{"compound": "rhombohedral Rb10Cd2O7", "space_group": "R-3, rhombohedral", "method": "DFT (r2SCAN)", "calculated energy gap [eV]": 1.2}